We ran r2SCAN on Ba3BiNaO6 (R-3c) and found that its ρ is 6.45 g/cm3, its energy above the convex hull of competing phases is -104 meV per atom and its energy of cohesion is 4.69 eV atom⁻¹.
When Ge4Ni3Sc2(101) surface (Cmce) is calculated with r2SCAN, the r2SCAN molecular adsorption energy of CH4 is -0.24 eV.